First-principles data

Within r2SCAN+rVV10, Rb2KPaSe4 in P2/m is found to have a d_NN(Pa–Se) of 2.69 angstrom, a d_NN(K–Se) of 3.21 angstrom and a d_NN(Rb–Se) of 3.32 angstrom.
tetragonal Ca2AgAu2 in P4/mbm, No. 127 was studied in r²SCAN, where its smallest gold–gold separation d_min equals 2.83 angstrom, its d_NN(Ca–Au) equals 2.94 angstrom and its d_NN(Ag–Au) equals 3.03 angstrom.
tetragonal HfPd9Zn2 in P4/mmm, No. 123 was studied in r²SCAN, where its d_NN(Pd–Zn) equals 2.71 angstrom, its smallest palladium–palladium separation d_min equals 2.74 angstrom and its d_NN(Hf–Pd) equals 2.78 angstrom.
monoclinic MgCoP2O7 in P21/c, No. 14 was studied in r2SCAN+U, where its d_NN(P–O) equals 1.50 angstrom, its d_NN(Mg–O) equals 1.96 angstrom and its d_NN(Co–O) equals 2.06 angstrom.